Simulation summary

a-SiO₂ slab with 4.1 surface OH per nm², reaction C8H18O3P* + H2 → OctPO3H2 + H* at a full inhibitor layer of octylphosphonic acid (bound by OctPO3H2 + OH* → PC8H18O3* + H2O; 4.1 per nm²), simulation cell cross-section 1.45 nm² by r2SCAN+rVV10 (remark: one patch of a glass that a learned potential made; the reference surface relaxed to a lower form; the slab has a lower form) => Bader charge of the reacting Si atom at the transition state 3.34 e, Bader charge of the reacting O atom at the transition state -1.50 e